Calculated properties

V5OsSi2 (P-4m2) by PET-OMat-S (machine-learned potential) -> C44 109.9 GPa, VRH Poisson's ratio 0.261, polycrystalline longitudinal elastic wave velocity vl 6.842 km s⁻¹, speed of sound (shear waves, polycrystal) 3.889 km s⁻¹, θD from elastic constants 547.0 K